{"compound": "O₂ on clean β-Si₃N₄(101̄0)", "system": "coverage 0.76 per nm², intact", "method": "RPBE-D3//r2SCAN+rVV10", "remark": "not checked against measurements; a bond of the surface opens", "adsorbate binding energy Eb (more negative = stronger binding) [eV]": -3.95}
{"compound": "amorphous In-Ga-O with In:Ga = 1:5", "system": "O atom (bonded to 1 In and 2 Ga; 3.90 Å from the defect) at an O vacancy holding one H (charge +1; as H on metal; the missing O was bonded to 3 Ga; nearest metals Ga at 1.5 Å, Ga at 1.9 Å, Ga at 3.4 Å, Ga at 3.6 Å and Ga at 3.6 Å)", "method": "HSE06 on r2SCAN geometries", "remark": "such values missed their lab check; a learned potential made the glass; includes a lasting rearrangement of the glass", "oxygen-17 quadrupolar coupling C_Q [MHz]": 5.98}
{"compound": "polar orthorhombic Hf₀.₅Zr₀.₅O₂ (Pca2₁) with N on 3.12% of anion sites, charge-compensated by vacancies on 1.56% of O sites", "system": "(111) film at +2% biaxial strain, one quasi-random Hf16Zr16O61N2 cell, lowest unconstrained path found for polarization reversal in 32 formula units", "method": "r2SCAN+rVV10", "volume per cation site (TS) [Å3]": 34.21, "theoretical band gap Eg (at the transition state) [eV]": 3.87}
{"compound": "diamond-cubic Ge", "system": "substitutional Au, in its lowest form at each charge", "method": "DD-r2SCAN", "remark": "the spin is unsure", "isotropic elastic dipole in charge state 0 (positive for lattice expansion) [eV]": 2.1}
{"compound": "exit-channel complex of the gas-phase WCl₆ + GeH₃ → WCl₅ + GeH₃Cl abstraction", "system": "doublet", "method": "r2SCAN-D4//ωB97X-D3(BJ)", "remark": "not checked against measurements; strong spin-orbit coupling is left out", "enthalpy relative to the separated reactants at 298 K [kJ mol⁻¹]": -177.2}
{"compound": "a bilayer of GaSe-type Ga2SSe (Se-Ga-Ga-S from the bottom) on HfS2 in AbC AbbA stacking", "system": "sites lettered from the bottom, anions in capitals, strained to a common lattice", "method": "rev-vdW-DF2", "remark": "not checked against measurements", "valence band edge referenced to the upper vacuum level [eV]": -6.274, "CB edge position vs. top vacuum level [eV]": -5.510}
{"compound": "a-InGaZnO₄ cooled at a rate of 270 × 10¹² K/s", "system": "H atom (neighbours Zn at 1.69 Å (which has 4 O), In at 1.78 Å (4 O); nearest O at 2.60 and 2.62 Å) at an O vacancy holding one H (charge 0; as H on metal; the missing O was bonded to 2 In, 1 Ga and 1 Zn; nearest metals In at 2.1 Å, Zn at 2.2 Å, In at 2.3 Å, Ga at 3.2 Å and Ga at 3.4 Å)", "method": "DFT (r2SCAN)", "remark": "a learned potential made the glass; it may ionize in a larger cell; this form is never the stable one in HSE06", "s contribution to the local spin moment in the PAW sphere [electrons]": 0.013}
{"compound": "monoclinic ZrO₂", "system": "Mg atom occupying a Zr lattice site adjacent to a Ge atom occupying a Zr lattice site, charge -1, spin 1/2, about C1 symmetry, nucleus: Ge with 6 O at 1.85 to 2.04 Å, part of the defect, 1.85 Å from the atom with the most spin", "method": "hybrid DFT (HSE06)", "remark": "this charge is never the stable one", "e²qQ/h of ⁷³Ge [MHz]": 9.28, "η_EFG": 0.06, "net unpaired spin inside the atomic Voronoi polyhedron [electrons]": -0.006, "atomic s spin population ρs (PAW sphere) [electrons]": -0.003, "Np↑ − Np↓ in the atom's PAW sphere [electrons]": -0.006}
{"compound": "silicon loss from adsorbed SiN(CH₃)₂ (SiN(CH₃)₂* → N(CH₃)₂* + Si*) on the Co/Si-terminated CoSi₂(110) slab", "method": "harmonic transition-state theory on rev-vdW-DF2", "remark": "this method missed its lab check on barriers", "lg(k_fwd/s⁻¹) at 200 °C": 0.7, "lg(k_fwd/s⁻¹) at 300 °C": 2.6, "lg(k_fwd/s⁻¹) at 400 °C": 3.9, "base-10 logarithm of the per-site reverse rate constant in s⁻¹ at 300 °C and unit coverages": 4.9}
{"compound": "a-In–Ga–Zn–O with cation ratio In:Ga:Zn = 2:1:3", "system": "O atom (neighbours Ga at 1.88 Å (which has 4 O), Zn at 2.00 Å (4 O), In at 2.14 Å (5 O), In at 2.38 Å (6 O)), defect-free, quenched sample 7, 1 eV broadening, energy scale calibrated to ZnO's measured peak", "method": "r2SCAN with a full core hole", "remark": "not checked against measurements; a learned potential made the glass", "O K-edge XAS peak cross-section (1st of 2 peaks) [Mb]": 0.88, "oxygen K-edge photoabsorption cross section at peak 2 of 2 [Mb]": 1.20}
{"compound": "InP", "space_group": "F-43m", "system": "recoiling P atom, bonded to 4 In, 144-atom cell at 0 K, kicked along [0.17 -1 0.01], 48° from pointing at a bonded neighbour, on a line that passes 1.7 Å from the In atom 4.6 Å ahead, one trajectory after a recoil of 15.7 eV", "method": "RPBE on r2SCAN geometries", "remark": "not checked against measurements", "highest potential energy of any trajectory frame, referenced to the ideal crystal [eV]": 11.79}
{"compound": "monoclinic HfO₂", "system": "H interstitial adjacent to a Ta atom occupying a Hf lattice site, net spin 1 μB at charge +1 and 0 μB at charge 0, in a metastable form at charge +1", "method": "HSE06 + one-dimensional multiphonon theory", "remark": "one charge is never the lowest (negative U); a lower electronic state was found; one vibration describes it poorly; other routes probably dominate; such values missed their lab check badly, and real capture can be far faster", "direct nonradiative multiphonon electron capture cross section at T = 300 K, initial charge state +1 [cm²]": 3.6e-15, "direct nonradiative multiphonon electron capture cross section at T = 150 K, initial charge state +1 [cm²]": 1.4e-17, "direct nonradiative multiphonon electron capture cross section at T = 450 K, initial charge state +1 [cm²]": 1.9e-14, "electron trapping coefficient at 300 K via direct multiphonon emission, trap charge state +1 prior to capture [cm³/s]": 3.4e-08, "local Arrhenius activation energy of the electron-capture cross-section σn at about 300 K, trap charge +1 before capture [eV]": 0.14}